Simulation summary

Task: estimate the DFT (PBEsol) result for Nb<sub>5</sub>Cu (#65) (remark: without LO-TO splitting).
Answer: highest Γ-point phonon frequency 242 cm^-1